First-principles data

## ScFeBC (P4/nmm)
DFT-r2SCAN results
density of electronic states at ε_F: 0.30 per eV per atom

## Sc2PtAl (Pmm2)
DFT-r2SCAN results
density of electronic states at ε_F: 0.36 per eV per atom

## Rb2Pt3CmS6 (Fmmm)
r2SCAN+rVV10 results
density of electronic states at ε_F: 0.17 per eV per atom

## V2Rh3Ir3 (Pmmm)
DFT-r2SCAN results
density of electronic states at ε_F: 0.46 per eV per atom

## Nb2VPd9 (P4/mmm)
DFT-r2SCAN results
density of electronic states at ε_F: 0.23 per eV per atom

## BaCuSn2 (Cmcm)
DFT-r2SCAN results
density of electronic states at ε_F: 0.44 per eV per atom

## Y8IrCu2 (C2/m)
DFT-r2SCAN results
density of electronic states at ε_F: 0.66 per eV per atom

## HfNbGeC (P-3m1)
DFT-r2SCAN results
density of electronic states at ε_F: 0.35 per eV per atom